DFT results

Formula	Symmetry	System	Method	Remark	Top optical phonon [cm-1]
ScIrRhGa intermetallic	F-43m	-	MACE-MPA-0 (machine-learned potential)	without LO-TO splitting	250
radium calcium oxide (Ra3CaO4)	Cmmm	-	optPBE-vdW	without LO-TO splitting	413
AsIRa2	R-3m	-1% uniaxial strain along [11-20]	PBEsol	without LO-TO splitting	129
tantalum vanadium molybdenum oxide (TaV2MoO6)	R3	-	SevenNet-l3i5 (machine-learned potential)	without LO-TO splitting	686
Cu2PS8Sb	C2	-	rVV10	without LO-TO splitting	559
Zr2GeSiO8	C2/m	-	r²SCAN	without LO-TO splitting	831
HfPdSi	C2/m	-	PBEsol	without LO-TO splitting	469
LaTi2Ir2 intermetallic	I4/mmm	-	HSE06	without LO-TO splitting	279